Calculated properties

1. cubic ZnNiGe (space group F-43m, No. 216): a learned potential, quasi-harmonic to first order, on a structure that the potential relaxed and DFT didn't αc (300 K, MLIP) 13.3 10⁻⁶/K
2. monoclinic SnP4F2 (space group Pm, No. 6): r2SCAN+rVV10 εs 14.0
3. beta-GaO(OH) (space group Pmn21): hybrid DFT (HSE06) magnetic moment per atom 0.00 μ_B/atom
4. hexagonal Al3Ti2Zr2 (space group P6/mmm, No. 191), NM calculation: DFT (r2SCAN) volumetric mass density 4.70 g cm⁻³, cohesion energy 4.88 eV per atom, electronic density of states at the Fermi level N(EF) 0.479 per eV per atom